Simulation summary

compound  space group  case  theory  remark  result
ordered In0.5Ga0.5Te  R-3m  -  PBEsol  -  atomic volume 26.8 Å3/atom
wurtzite AlSb  P63mc  (11-20) surface, 4.4 Å film  PBEsol  doubtful: it includes the strain energy of another functional's geometry  surface energy 0.53 J/m²
ordered CdS0.5Se0.5  R-3m  -  LDA  -  average Fermi velocity 3.527 10⁵ m/s
aluminum nitride  R3m  Pb_Al center, doped at 1 in 16, biaxially strained by +2.25% in the (111) plane  PBEsol  -  net spin magnetization integrated over the cell 0.967 μ_B; maximum atom-resolved spin moment 0.141 μ_B
Bi3SbTe6  Cm  2D sheet, 2-layer  LDA  -  electron affinity χ 4.47 eV
ordered Zr0.5Ti0.5O2  I-4m2  -  PBEsol  doubtful  lattice constant a 3.887 Å; lattice parameter c 10.14 Å
FeI4Ni  P21/m  -  rVV10  -  atomic volume 30.8 Å3/atom
TaN  P-62m  -  SCAN  -  density of states N(E) averaged over approximately EF ± 0.4 eV 0.108 states/eV per atom
ordered Hf0.5Ti0.5N(010)  C2/m  film thickness 13.9 Å  PBEsol  -  density of states N(E) averaged over approximately EF ± 0.2 eV 0.413 states/eV per atom
BCMo2  R-3m  neutral C_i center, 28-site supercell  r2SCAN  -  density of states N(E) averaged over approximately EF ± 0.4 eV 0.480 states/eV per atom
ordered In0.25Ga0.75Se0.75S0.25  P3m1  neutral Vac_Ga center (site 3 of 3), 32-site supercell  optB86b-vdW  -  calculated largest energy gap near the Fermi level 0.504 eV; calculated HOMO-LUMO energy gap ΔEHL 0.000 eV
ordered Ge0.5Si2.5N4  I-4  neutral Vac_Si center (site 1 of 2), 28-site supercell  PBE  -  average outward relaxation of the first-neighbor shell around the defect 0.124 Å; maximum displacement of a host atom from its unrelaxed position 0.196 Å